formula & case & method & remark & total EI cross section (70 eV) [Å²] & total EI cross section (100 eV) [Å²] & total EI cross section (200 eV) [Å²] & total EI cross section (500 eV) [Å²] & total EI cross section (1000 eV) [Å²] \\
\hline
gaseous AlCl2(iPr-amd) & name: dichloro(N,N'-diisopropylacetamidinato)aluminium & binary-encounter-Bethe (BEB) theory on G0W0 levels//ωB97X-D3(BJ) & not checked against measurements & 35.7 & 34.6 & 27.1 & 15.7 & 9.48 \\
gaseous InH2(NMe2) & name: (dimethylamido)dihydridoindium & binary-encounter-Bethe (BEB) theory on G0W0 levels//ωB97X-D3(BJ) & not checked against measurements & 14.1 & 13.7 & 11.0 & 6.59 & 4.05 \\
gaseous ZrCl(NH2)3 & name: triamidochlorozirconium & binary-encounter-Bethe (BEB) theory on G0W0 levels//ωB97X-D3(BJ) & not checked against measurements & 17.1 & 16.6 & 13.1 & 7.69 & 4.65 \\
gaseous Hf(OMe)4(OMe2) & name: (dimethyl ether)tetramethoxohafnium & binary-encounter-Bethe (BEB) theory on G0W0 levels//ωB97X-D3(BJ) & not checked against measurements & 32.7 & 32.5 & 26.5 & 15.9 & 9.72 \\
gaseous Ga(OSiH3) & name: (siloxo)gallium & binary-encounter-Bethe (BEB) theory on G0W0 levels//ωB97X-D3(BJ) & not checked against measurements & 9.19 & 8.94 & 7.25 & 4.47 & 2.81 \\
gaseous InBr & name: indium monobromide & binary-encounter-Bethe (BEB) theory on G0W0 levels//ωB97X-D3(BJ) & not checked against measurements & 9.21 & 8.67 & 6.73 & 3.98 & 2.43 \\
gaseous BMe & name: methylboron & binary-encounter-Bethe (BEB) theory on G0W0 levels//ωB97X-D3(BJ) & not checked against measurements & 5.44 & 5.16 & 3.94 & 2.25 & 1.35 \\
gaseous SbH2 & name: antimony dihydride & binary-encounter-Bethe (BEB) theory on G0W0 levels//ωB97X-D3(BJ) & not checked against measurements & 5.89 & 5.28 & 3.72 & 2.00 & 1.17 \\
gaseous SiF3(OPh) & name: trifluoro(phenoxy)silane & binary-encounter-Bethe (BEB) theory on G0W0 levels//ωB97X-D3(BJ) & not checked against measurements & 19.4 & 19.6 & 16.5 & 10.2 & 6.29 \\
gaseous GeH(OH) & name: hydrido(hydroxo)germanium & binary-encounter-Bethe (BEB) theory on G0W0 levels//ωB97X-D3(BJ) & not checked against measurements & 6.11 & 5.85 & 4.57 & 2.65 & 1.60 \\
gaseous SnH(OMe) & name: hydrido(methoxo)tin & binary-encounter-Bethe (BEB) theory on G0W0 levels//ωB97X-D3(BJ) & not checked against measurements & 9.77 & 9.30 & 7.18 & 4.14 & 2.49 \\
gaseous Rh(hfac)(CO) & name: carbonyl(hexafluoroacetylacetonato)rhodium & binary-encounter-Bethe (BEB) theory on G0W0 levels//ωB97X-D3(BJ) & not checked against measurements & 26.3 & 27.4 & 24.1 & 15.4 & 9.70 \\
gaseous Mo(CO)5(N2) & name: pentacarbonyl(dinitrogen)molybdenum & binary-encounter-Bethe (BEB) theory on G0W0 levels//ωB97X-D3(BJ) & not checked against measurements & 23.5 & 23.7 & 20.0 & 12.3 & 7.60 \\
gaseous pyridazine & - & binary-encounter-Bethe (BEB) theory on G0W0 levels//ωB97X-D3(BJ) & not checked against measurements & 12.4 & 12.2 & 9.85 & 5.86 & 3.57 \\
gaseous SeH(OiPr) & name: hydrido(isopropoxo)selenium & binary-encounter-Bethe (BEB) theory on G0W0 levels//ωB97X-D3(BJ) & not checked against measurements & 15.0 & 14.6 & 11.5 & 6.67 & 4.03 \\
gaseous CMe2 & name: dimethylcarbon & binary-encounter-Bethe (BEB) theory on G0W0 levels//ωB97X-D3(BJ) & not checked against measurements; a ground state's spin is unsure & 8.70 & 8.39 & 6.56 & 3.80 & 2.29 \\
gaseous GaCl(OH2) & name: aquachlorogallium & binary-encounter-Bethe (BEB) theory on G0W0 levels//ωB97X-D3(BJ) & not checked against measurements & 9.58 & 9.30 & 7.54 & 4.66 & 2.93 \\
gaseous Ru(allyl)2(CO)2 & name: bis(allyl)dicarbonylruthenium & binary-encounter-Bethe (BEB) theory on G0W0 levels//ωB97X-D3(BJ) & not checked against measurements & 28.9 & 28.3 & 22.8 & 13.6 & 8.28 \\
gaseous TiClBr & name: bromochlorotitanium & binary-encounter-Bethe (BEB) theory on G0W0 levels//ωB97X-D3(BJ) & not checked against measurements & 11.7 & 11.1 & 8.58 & 4.94 & 2.98 \\
gaseous SiMeBr2 & name: dibromo(methyl)silicon & binary-encounter-Bethe (BEB) theory on G0W0 levels//ωB97X-D3(BJ) & not checked against measurements & 15.1 & 14.0 & 10.5 & 5.84 & 3.47 \\
gaseous MnEt(CO)5 & name: pentacarbonyl(ethyl)manganese & binary-encounter-Bethe (BEB) theory on G0W0 levels//ωB97X-D3(BJ) & not checked against measurements & 24.5 & 24.9 & 21.2 & 13.2 & 8.21 \\
gaseous Te(OH) & name: hydroxotellurium & binary-encounter-Bethe (BEB) theory on G0W0 levels//ωB97X-D3(BJ) & not checked against measurements & 7.36 & 6.92 & 5.28 & 3.02 & 1.81 \\